Computed values

vdW-DF-cx predicts that FeSi-type PtAl has an a of 4.880 angstrom. Experiment gives PtAl (P213) a = 4.85 Å (cubic).
OFR2 gives A15 Nb<sub>3</sub>Pb [Pm-3n, no. 223] a net magnetization of 0.0 μB/atom.